DFT results

Task: estimate the r2SCAN result for Co5FeSi2 (P4/mmm, tetragonal).
Answer: D_calc 7.86 g/cm^3, E_hull (compound itself excluded from the hull) -6 meV per atom, atomization energy per atom 5.04 eV per atom and DOS at the Fermi level 0.39 per eV per atom

Task: estimate the PBE result for InBr (Cmcm).
Answer: D_calc 4.73 g/cm^3, E_hull (compound itself excluded from the hull) -43 meV per atom and atomization energy per atom 2.53 eV per atom
Measurements on it find a density of 4.96 g/cm³ (orthorhombic).

Q: What does r2SCAN+rVV10 give for Ca2CrCl6 (P-1)?
A: The D_calc is 2.48 g/cm^3, the E_hull (compound itself excluded from the hull) is 35 meV per atom and the atomization energy per atom is 4.10 eV per atom.

Q: What does r2SCAN give for LaAg2In (Fm-3m)?
A: The D_calc is 8.35 g/cm^3, the atomization energy per atom is 3.42 eV per atom and the DOS at the Fermi level is 0.36 per eV per atom.

Task: estimate the r2SCAN result for RhRuY2 (Fm-3m, cubic).
Answer: D_calc 8.06 g/cm^3, atomization energy per atom 5.60 eV per atom and DOS at the Fermi level 0.48 per eV per atom

Q: What does r2SCAN+rVV10 give for BeC2N2O2 (P-4m2, tetragonal)?
A: The D_calc is 1.94 g/cm^3, the E_hull (compound itself excluded from the hull) is 340 meV per atom and the atomization energy per atom is 5.78 eV per atom.

Task: estimate the r2SCAN+rVV10 result for ReOCl3 (rhenium oxytrichloride) (C2/m, monoclinic).
Answer: D_calc 4.80 g/cm^3, E_hull (compound itself excluded from the hull) -22 meV per atom, atomization energy per atom 4.10 eV per atom and DOS at the Fermi level 0.10 per eV per atom

Q: What does r2SCAN give for AgI4Na2 (P1, triclinic)?
A: The D_calc is 4.47 g/cm^3, the E_hull (compound itself excluded from the hull) is 19 meV per atom and the atomization energy per atom is 2.35 eV per atom.

Task: estimate the PBE result for BNiW (Pnma, orthorhombic).
Answer: D_calc 13.45 g/cm^3, atomization energy per atom 6.83 eV per atom and DOS at the Fermi level 0.59 per eV per atom

Q: What does r2SCAN give for CdNd (Pm-3m, cubic)?
A: The D_calc is 7.51 g/cm^3, the E_hull (compound itself excluded from the hull) is -36 meV per atom and the DOS at the Fermi level is 0.94 per eV per atom.

Q: What does r2SCAN+rVV10 give for Au4MgRb2Te4 (C222, orthorhombic)?
A: The D_calc is 6.91 g/cm^3 and the atomization energy per atom is 3.14 eV per atom.

Task: estimate the r2SCAN+D4 result for Bi2BrClO2 (P4mm, tetragonal).
Answer: D_calc 7.85 g/cm^3 and E_hull (compound itself excluded from the hull) 2 meV per atom

Q: What does PBE give for SrU2S4 (I-42d)?
A: The D_calc is 7.54 g/cm^3, the E_hull (compound itself excluded from the hull) is 108 meV per atom, the atomization energy per atom is 5.34 eV per atom and the DOS at the Fermi level is 0.98 per eV per atom.

Q: What does r2SCAN give for LiAuF4 (lithium tetrafluoroaurate) (I4/mcm, tetragonal)?
A: The D_calc is 6.32 g/cm^3, the E_hull (compound itself excluded from the hull) is 50 meV per atom and the atomization energy per atom is 3.29 eV per atom.

Task: estimate the PBE result for C12Cu2Li5 (P-3m1, trigonal).
Answer: D_calc 2.49 g/cm^3, E_hull (compound itself excluded from the hull) 43 meV per atom, atomization energy per atom 5.73 eV per atom and DOS at the Fermi level 0.22 per eV per atom

Task: estimate the r2SCAN+rVV10 result for AgInK4Te4 (I222, orthorhombic).
Answer: D_calc 3.99 g/cm^3 and atomization energy per atom 2.91 eV per atom

Q: What does PBE give for Cs3ITe (Pnma, orthorhombic)?
A: The D_calc is 3.62 g/cm^3, the E_hull (compound itself excluded from the hull) is 35 meV per atom and the atomization energy per atom is 2.39 eV per atom.

Q: What does PBE give for Al6Sc3Si2 (C2/m, monoclinic)?
A: The D_calc is 3.06 g/cm^3, the atomization energy per atom is 4.30 eV per atom and the DOS at the Fermi level is 0.37 per eV per atom.

Q: What does PBE give for BiRhTe (Pca21, orthorhombic)?
A: The D_calc is 10.12 g/cm^3, the E_hull (compound itself excluded from the hull) is 5 meV per atom, the atomization energy per atom is 3.91 eV per atom and the DOS at the Fermi level is 0.069 per eV per atom.
When BiRhTe (pyrite type) is measured, the density is 10.61 g/cm³ (298 K, X-ray density).

Q: What does r2SCAN give for Ba2MoO6V (Fm-3m, cubic)?
A: The D_calc is 6.64 g/cm^3, the atomization energy per atom is 5.98 eV per atom and the DOS at the Fermi level is 0.145 per eV per atom.

Q: What does r2SCAN+rVV10 give for Tc3Ge3As4 (R-3m)?
A: The D_calc is 8.07 g/cm^3, the E_hull (compound itself excluded from the hull) is 70 meV per atom, the atomization energy per atom is 4.62 eV per atom and the DOS at the Fermi level is 0.34 per eV per atom.

Q: What does r2SCAN give for FeHf2 (Fd-3m, cubic)?
A: The D_calc is 12.52 g/cm^3, the E_hull (compound itself excluded from the hull) is 81 meV per atom and the DOS at the Fermi level is 0.63 per eV per atom.

Task: estimate the r2SCAN+rVV10 result for BCl2KO3Zn2 (R32, rhombohedral).
Answer: D_calc 2.73 g/cm^3, E_hull (compound itself excluded from the hull) 12 meV per atom and atomization energy per atom 4.48 eV per atom

Q: What does r2SCAN give for Co4Mn3 (R-3, rhombohedral)?
A: The D_calc is 8.24 g/cm^3, the atomization energy per atom is 4.21 eV per atom and the DOS at the Fermi level is 0.68 per eV per atom.